First-principles data

Crystal, Space group, System, Method, Remark, Result
C₆H₁₆I₂N₂Pd, C2/c, pressurized to 4 GPa, DFT-LDA, -, computed band gap 1.6 eV
Si2H2Cl4, P21/c, -, SevenNet-0+D3(BJ) (machine-learned potential), -, volume 23 Å³/atom
ScCrO₄, I4₁/amd, alternating spin-up and spin-down (001) planes, OFR2, doubtful: it includes the strain energy of another functional's geometry, energy relative to the ferromagnetic start 35.98 meV per Cr atom
C₄F₁₂O₅Sb₂, C2/c, pressurized to 1 GPa, HSE06+D3(BJ), without LO-TO splitting, highest zone-center phonon frequency 1714 cm-1
Cd3SeTe2, I-4m2, on the lattice of Hg3SeTe2, PET-MAD-S 1.6 (machine-learned potential), -, lowest optical phonon at the zone centre (negative if imaginary) 27.83 cm⁻¹
Mo₂Re₂S₃Te₅, P3m1, -, rVV10, -, volume 23 Å³/atom
Co₄Ga₃Sn, P4/mmm, -, DFT (PBEsol), -, volume 12 Å³/atom
TiC, P6₃/mmc, pressurized to 2 GPa, r2SCAN meta-GGA, -, density of states within about 0.2 eV of the Fermi level 0.237 states/eV per atom; mean Fermi velocity 4.452 10⁵ m/s
Al3B3Sb4As2, P3m1, -, DFT (PBEsol), -, bulk modulus 72 GPa
Sc₄Ti₂N, I4/mmm, -, r2SCAN meta-GGA, -, density 3.297 g/cm³; mean distance to the nearest neighbour 2.428 Å; lattice constant a 4.305 Å; lattice constant c 15.74 Å; mean distance from the Ti site to its 9 nearest neighbours 3.194 Å
MoW3Se7Te, P3m1, -, rVV10, -, computed smallest direct gap 1.075 eV
MoPtPdCu, F-43m, on the lattice of CoPtPdCu, DFT (PBEsol), -, mean distance to the nearest neighbour 2.569 Å; mean distance from the Mo site to its 8 nearest neighbours 2.569 Å
In4Cd3, R-3m, at 1.5 GPa, mTASK, -, density of states within about 0.2 eV of the Fermi level 0.359 states/eV per atom
Cs₃AuGe₄, Pmmn, -, r2SCAN meta-GGA, -, longest distance from Ge to its first shell of neighbours 2.737 Å
Ca₂Ir₄InGe₃, P4̄m2, uniaxially strained by -1.2% along [001], HISS, -, computed band gap 0.0 eV
Sn₃O₄, P2₁/c, ε_biax = -1.5% in the (100) plane, r2SCAN+rVV10, -, longest distance from Sn to its first shell of neighbours 2.108 Å; strain normal to the (100) plane 0.923 %